First-principles data

## LaH2Br (space group R-3m)
HSE06+D3(BJ) results
effective mass of electrons: 1.84 m_e

## SSe$_2$ (space group P2$_1$, monoclinic)
rev-vdW-DF2 results
remark: doubtful: it relaxed to a cell whose proportions differ from the given one's by over 8%
effective mass of electrons: 0.38 m_e

## C$_6$H$_8$O$_4$ (space group P1, triclinic), external pressure of 2 GPa
DFT (LDA) results
remark: doubtful
effective mass of electrons: 2.64 m_e

## H$_{16}$Na$_2$O$_{12}$S (space group P$\bar{1}$, triclinic), +2.25% (001) biaxial strain, out-of-plane dimension fixed
r²SCAN+D3(BJ) results
remark: doubtful: the cell isn't fully relaxed
effective mass of electrons: 0.52 m_e

## LaNaO$_6$Zr$_2$ (space group R3, rhombohedral), using the NaLaTi$_2$O$_6$ cell parameters
DFT (PBEsol) results
effective mass of electrons: 1.90 m_e

## Be4Mg2SeTe5 (space group Cm)
DFT (r2SCAN) results
remark: doubtful
effective mass of electrons: 0.38 m_e

## C$_5$FeO$_5$ (space group C2/c, monoclinic), -1.2% equibiaxial strain in (100)
rVV10 results
effective mass of electrons: 4.50 m_e

## In3Al3S2Te4 (space group Cm)
rev-vdW-DF2 results
effective mass of electrons: 0.24 m_e

## B$_2$BiO$_7$SbSr (space group R3, rhombohedral)
SCAN results
effective mass of electrons: 0.59 m_e

## C$_6$H$_{10}$N$_4$O (space group P$\bar{1}$, triclinic)
rVV10 results
effective mass of electrons: 2.62 m_e

## H$_3$LiNa$_2$O$_3$W (space group R3, rhombohedral)
hybrid DFT (HSE06) results
effective mass of electrons: 2.63 m_e

## zinc-blende SiGe (space group F-43m), +2% uniaxial strain along [001]
OFR2 results
effective mass of electrons: 0.28 m_e